Calculated properties

reaction Ru(EtCp)(dmpd)* → Ru(EtCp)* + dmpd* on Ru(0001) precovered with 1.3 dmpd per nm², 1.59 nm² cell, dmpd: 2,4-dimethylpentadienyl
functional: rev-vdW-DF2
remark: this method missed its lab check on clean surfaces' barriers; only an estimate, as no saddle converged; it binds differently on the clean surface; the clean surface's value is doubtful
ΔE_TS relative to the clean surface (gas-phase reference for both): 0.64 eV